DFT results

Ag2 Al1 S4 Tl1 (I-4, #82), Zn_Ag defect (site 1 of 2), 1 of 8 replaced by PBEsol → ΔE_sub -0.7 eV
Mo1 S4 V1 (Cm, #8), freestanding sheet, 1-layer by HSE12 → electronic density of states near the Fermi level (within about 0.2 eV) 0.238 states/eV per atom
Ba3 Ir1 O6 (C2/m, #12), (010) face, 6.0 Å thick film by MACE-MPA-0 (machine-learned potential) (remark: not the ground state) → surface energy γ 0.5 J/m²
Zr5Ni2 (C2/c) by LDA (remark: doubtful: it includes the strain energy of another functional's geometry) → formation energy per atom -0.2 eV/atom
Au1 Cu2 Mg1 (P4/mmm, #123), neutral Mg_Au defect, 32-atom supercell, referenced to the pure elements by PET-MAD-S 1.6 (machine-learned potential) → ΔEf 0.9 eV
As2 Cu1 Lu1 Zn1 (P3m1, #156), neutral Cu_i defect, 30-atom supercell, referenced to the pure elements by r²SCAN → ΔEf 1.7 eV
pentamolybdenum trisilicide (C2/c, #15), Cu_Si defect (next to 8 Mo and 2 Si), 1 of 12 replaced by HISS → electronic density of states near the Fermi level (within about 0.4 eV) 0.412 states/eV per atom
MnP-type tungsten phosphide, (010) face, 4.8 Å thick film by r²SCAN → calculated band gap 0.0 eV; vs experimental value: bulk WP (B31, Pnma): band gap = 0 eV (a metal, no gap)
Hf2 In1 Nb2 (I4/mmm, #139), Mg_In defect, 1 of 5 replaced by r²SCAN+rVV10+SOC → electronic density of states near the Fermi level (within about 0.4 eV) 0.854 states/eV per atom
Ce1 Ge2 Rh2 (I4/mmm, #139) by HISS → electronic density of states near the Fermi level (within about 0.2 eV) 0.314 states/eV per atom
K2 Ni1 O2 (I4/mmm, #139), (110) face, 8.3 Å thick film by LDA+U → maximum site-projected spin moment 1.372 μ_B
Al1 V3 W2 (P4/mmm, #123) by r²SCAN → lattice constant a 3.123 Å, unit-cell parameter c 8.862 Å, mass density 10.52 g/cm3, average nearest-neighbor distance 2.633 Å, smallest interatomic separation 2.609 Å